| crystal | theory | remark | result |
|---|---|---|---|
| PtTe2(0001)/MgF2(101) interface | r2SCAN+rVV10 | this method failed a lab check: work of separation | W_sep 0.259 J m⁻² |
| NdBO3(011)/SnO2(101) heterointerface | r2SCAN+rVV10 with HSE06 band edges | 4f levels left out | valence band lineup (film measured from the substrate) 0.333 eV; conduction band lineup (film measured from the substrate) 3.90 eV |
| PdSe(100)/RbErO2(0001) heterointerface | r2SCAN+rVV10 with HSE06 band edges | 4f levels left out | valence band lineup (film measured from the substrate) -0.0429 eV; conduction band lineup (film measured from the substrate) -4.22 eV |
| Cmcm InVO4(011) on Pn-3m Cu2O(111) | r2SCAN+rVV10 | - | W_sep 1.17 J m⁻²; minimum distance across the interface d_min 1.80 Å; interfacial dipole 0.562 eV |